Calculated properties

zinc blende Al0.83Sc0.17N with Y on 2.08% of the cation sites, stress-free, one quasi-random Al39Sc8YN48 cell / r²SCAN (remark: not checked against measurements) / ΔE vs. wurtzite (B4): 76.1 meV per formula unit
rock salt Ga0.75Sc0.25N with In on 8.33% of the cation sites, stress-free, one quasi-random Ga32Sc12In4N48 cell / r²SCAN (remark: the same calculation in r2SCAN+rVV10 missed its lab check) / ΔE vs. wurtzite (B4): 509.0 meV per formula unit
Zn-Hf codoped zincblende AlN with 8.33% and 8.33% of the cations replaced, respectively, cell and ions relaxed to zero stress, single Al40Zn4Hf4N48 SQS cell / LDA (remark: not checked against measurements) / ΔE vs. wurtzite (B4): 34.6 meV per formula unit
h-AlN (layers fixed flat) with 8.33% La on the cation sublattice in fully substituted c-axis columns, fully relaxed Al44La4N48 supercell / r2SCAN+rVV10 (remark: not checked against measurements) / ΔE vs. wurtzite (B4): 298.8 meV per formula unit
rock salt Al0.75Sc0.25N with Hf on 18.8% of the cation sites and compensating vacancies on 6.25% of the cation sites, stress-free, one quasi-random Al24Sc12Hf9N48 cell / HSE06 on r2SCAN+rVV10 geometries (remark: the same calculation in r2SCAN+rVV10 missed its lab check) / ΔE vs. wurtzite (B4): 11.8 meV per formula unit
rocksalt-structured ZnO with substitutional Mg at a cation fraction of 25%, cell and ions relaxed to zero stress, single Zn36Mg12O48 SQS cell / r2SCAN+rVV10 (remark: this method missed its lab check) / ΔE vs. wurtzite (B4): 46.8 meV per formula unit
layered hexagonal (held flat) GaN with Mg on 12.5% of the cation sites and Zr on 12.5% of the cation sites, stress-free, one quasi-random Ga36Mg6Zr6N48 cell / r2SCAN+rVV10 (remark: not checked against measurements) / ΔE vs. wurtzite (B4): 274.4 meV per formula unit
zinc blende AlN with Sc on 16.7% of the cation sites, stress-free, one quasi-random Al40Sc8N48 cell / PBEsol (remark: not checked against measurements) / ΔE vs. wurtzite (B4): 87.1 meV per formula unit
zinc-blende-type AlN alloyed with Sc at a cation fraction of 29.2%, cell and ions relaxed to zero stress, single Al34Sc14N48 SQS cell / LDA (remark: not checked against measurements) / ΔE vs. wurtzite (B4): 103.6 meV per formula unit
zinc-blende-type AlN alloyed with B at a cation fraction of 6.25%, cell and ions relaxed to zero stress, single Al45B3N48 SQS cell / PBEsol (remark: not checked against measurements) / ΔE vs. wurtzite (B4): 42.5 meV per formula unit
zinc blende GaN with Ge on 18.8% of the cation sites and compensating vacancies on 6.25% of the cation sites, stress-free, one quasi-random Ga36Ge9N48 cell / HSE06 on r2SCAN+rVV10 geometries (remark: not checked against measurements) / ΔE vs. wurtzite (B4): 33.6 meV per formula unit
Mg-Ta codoped zincblende AlN with 25% and 12.5% of the cations replaced, respectively, cell and ions relaxed to zero stress, single Al30Mg12Ta6N48 SQS cell / LDA (remark: not checked against measurements) / ΔE vs. wurtzite (B4): 88.6 meV per formula unit
GaN in the NaCl (B1) structure containing 8.33% zinc and 8.33% hafnium on the metal sites, cell and ions relaxed to zero stress, single Ga40Zn4Hf4N48 SQS cell / LDA (remark: the same calculation in r2SCAN+rVV10 missed its lab check) / ΔE vs. wurtzite (B4): 677.8 meV per formula unit
AlN in the NaCl (B1) structure containing 25% zinc and 25% hafnium on the metal sites, cell and ions relaxed to zero stress, single Al24Zn12Hf12N48 SQS cell / PBEsol (remark: the same calculation in r2SCAN+rVV10 missed its lab check) / ΔE vs. wurtzite (B4): 133.4 meV per formula unit
zinc-blende-type GaN alloyed with Er at a cation fraction of 25%, cell and ions relaxed to zero stress, single Ga36Er12N48 SQS cell / PBEsol (remark: not checked against measurements) / ΔE vs. wurtzite (B4): 65.6 meV per formula unit
Zn-W codoped zincblende AlN with 25% and 8.33% of the cations replaced, respectively, cell and ions relaxed to zero stress, single Al32Zn12W4N48 SQS cell / r²SCAN (remark: not checked against measurements) / ΔE vs. wurtzite (B4): -32.4 meV per formula unit